DFT-PBEsol run on Na2TlPSe4 in I-42m finished: elastic constant C33 = 28.55 GPa, elastic constant C44 = 2.77 GPa, Poisson's ratio (Hill average) = 0.394, longitudinal speed of sound in a polycrystal = 2.543 km/s, transverse speed of sound in a polycrystal = 1.066 km/s, elastic Debye temperature = 119.4 K